Computed values

| crystal | system | theory | remark | result |
|---|---|---|---|---|
| SiH3(NMe2) adsorbed on Si(111), with one F on each top Si atom | coverage 0.87 per nm², intact | r2SCAN+rVV10 | an idealized termination | deformation energy of the surface 0.13 eV; deformation energy of the adsorbate 0.03 eV; interaction energy of the deformed adsorbate and surface -0.59 eV; nonlocal dispersion term of the adsorption energy -0.29 eV |
| pyridine adsorbed on hydroxylated tetragonal SrTiO3(001), SrO-ended, with 3.3 OH that bridge two Sr and 3.3 lattice OH per nm² | coverage 0.83 per nm², intact | r2SCAN+rVV10 | the real surface's reconstruction is left out; the surface is metastable, as it has a lower form | deformation energy of the surface 0.11 eV; deformation energy of the adsorbate 0.02 eV; interaction energy of the deformed adsorbate and surface -0.95 eV; nonlocal dispersion term of the adsorption energy -0.30 eV |
| Zr(NMe2)4 adsorbed on bare Al(111) | coverage 0.91 per nm², intact | r2SCAN+rVV10 | - | deformation energy of the surface 0.60 eV; deformation energy of the adsorbate 2.86 eV; interaction energy of the deformed adsorbate and surface -5.38 eV; nonlocal dispersion term of the adsorption energy -0.88 eV |
| Zr(NEtMe)4 adsorbed on a free monolayer of h-BN | coverage 0.74 per nm², intact | r2SCAN+rVV10 | - | deformation energy of the surface 0.01 eV; deformation energy of the adsorbate 0.12 eV; interaction energy of the deformed adsorbate and surface -0.89 eV; nonlocal dispersion term of the adsorption energy -0.64 eV |
| Ru(EtCp)2 adsorbed on Ge(100)-(2×1), with one OH and one H on each dimer, and every OH on the same side of the row | coverage 0.78 per nm², intact | r2SCAN+rVV10 | - | deformation energy of the surface 0.15 eV; deformation energy of the adsorbate 0.06 eV; interaction energy of the deformed adsorbate and surface -1.04 eV; nonlocal dispersion term of the adsorption energy -0.59 eV |
| Ti(NMe2)4 adsorbed on hydroxylated bixbyite In2O3(111), with 3.4 bridging OH per nm² | coverage 0.56 per nm², intact | r2SCAN+rVV10 | a bond of the surface opens | deformation energy of the surface 1.72 eV; deformation energy of the adsorbate 2.24 eV; interaction energy of the deformed adsorbate and surface -5.77 eV; nonlocal dispersion term of the adsorption energy -0.98 eV |
| SiH2Cl2 adsorbed on hydroxylated monoclinic ZrO2(-111), with 2.3 terminal OH, 2.3 bridging OH and 2.3 H2O per nm² | coverage 0.75 per nm², intact | r2SCAN+rVV10 | partly dissociated, with a bond stretched by over 18%; at best metastable, as a reacted form is lower in r2SCAN+rVV10; a bond of the surface opens | deformation energy of the surface 1.58 eV; deformation energy of the adsorbate 2.83 eV; interaction energy of the deformed adsorbate and surface -5.81 eV; nonlocal dispersion term of the adsorption energy -0.39 eV; zero-point energy change on adsorption 0.05 eV; highest harmonic wavenumber of the adsorbate 2295 cm-1 |
| AlMe2(OiPr) adsorbed on bare β-Ga2O3(010) | coverage 0.73 per nm², intact | r2SCAN+rVV10 | the surface is metastable, as it has a lower form; at best metastable, as a reacted form is lower in r2SCAN+rVV10 | deformation energy of the surface 1.88 eV; deformation energy of the adsorbate 3.52 eV; interaction energy of the deformed adsorbate and surface -9.73 eV; nonlocal dispersion term of the adsorption energy -0.58 eV |
| SiHCl3 on clean GaN(10-10) | coverage 1.01 per nm², intact | r2SCAN+rVV10 | at best metastable, as a reacted form is lower in r2SCAN+rVV10 | deformation energy of the surface 0.03 eV; deformation energy of the adsorbate 0.04 eV; interaction energy of the deformed adsorbate and surface -0.81 eV; nonlocal dispersion term of the adsorption energy -0.35 eV; zero-point energy change on adsorption 0.01 eV; highest harmonic wavenumber of the adsorbate 2356 cm-1 |
| SiH2I2 adsorbed on bare hexagonal La2O3(0001) | coverage 0.83 per nm², intact | r2SCAN+rVV10 | at best metastable, as a reacted form is lower in r2SCAN+rVV10 | deformation energy of the surface 0.54 eV; deformation energy of the adsorbate 1.30 eV; interaction energy of the deformed adsorbate and surface -3.28 eV; nonlocal dispersion term of the adsorption energy -0.37 eV; zero-point energy change on adsorption 0.03 eV; highest harmonic wavenumber of the adsorbate 2030 cm-1 |
| pyridine adsorbed on fluorinated α-Al2O3(0001), with 5.1 terminal F and 5.1 bridging F per nm² | coverage 0.73 per nm², intact | r2SCAN+rVV10 | a bond of the surface opens | deformation energy of the surface 1.65 eV; deformation energy of the adsorbate 0.04 eV; interaction energy of the deformed adsorbate and surface -3.63 eV; nonlocal dispersion term of the adsorption energy -0.38 eV |
| EtOH adsorbed on Pt(111), with a quarter layer of O in fcc hollows (2×2) | coverage 0.94 per nm², intact | r2SCAN+rVV10 | - | deformation energy of the surface 0.06 eV; deformation energy of the adsorbate 0.04 eV; interaction energy of the deformed adsorbate and surface -0.98 eV; nonlocal dispersion term of the adsorption energy -0.36 eV |
| GaMe3 adsorbed on fluorinated anatase TiO2(001), with 4.7 terminal F per nm² | coverage 0.78 per nm², intact | r2SCAN+rVV10 | the real surface's reconstruction is left out | deformation energy of the surface 0.78 eV; deformation energy of the adsorbate 0.48 eV; interaction energy of the deformed adsorbate and surface -2.17 eV; nonlocal dispersion term of the adsorption energy -0.47 eV |
| (C5H5)Hf[N(CH3)2]3 adsorbed on a bare Ni(111) slab | coverage 1.20 per nm², intact | r2SCAN+rVV10 | partly dissociated, with a bond stretched by over 18% | deformation energy of the surface 0.55 eV; deformation energy of the adsorbate 5.18 eV; interaction energy of the deformed adsorbate and surface -8.46 eV; nonlocal dispersion term of the adsorption energy -1.53 eV |
| ZrCl4 on OH/H-terminated GaAs(110), one OH per top Ga and one H per top As | coverage 0.74 per nm², intact | r2SCAN+rVV10 | the surface is metastable, as it has a lower form; at best metastable, as a reacted form is lower in r2SCAN+rVV10 | deformation energy of the surface 0.63 eV; deformation energy of the adsorbate 1.49 eV; interaction energy of the deformed adsorbate and surface -3.82 eV; nonlocal dispersion term of the adsorption energy -0.42 eV; zero-point energy change on adsorption 0.02 eV; highest harmonic wavenumber of the adsorbate 381 cm-1 |
| O3 on clean RuO2(110) | coverage 0.85 per nm², intact | r2SCAN+rVV10 | the slab's magnetism is unchecked; the slab's magnetism is probably much exaggerated; at best metastable, as a reacted form is lower in r2SCAN+rVV10 | deformation energy of the surface 0.53 eV; deformation energy of the adsorbate 0.84 eV; interaction energy of the deformed adsorbate and surface -4.40 eV; nonlocal dispersion term of the adsorption energy -0.29 eV; zero-point energy change on adsorption 0.02 eV; highest harmonic wavenumber of the adsorbate 838 cm-1 |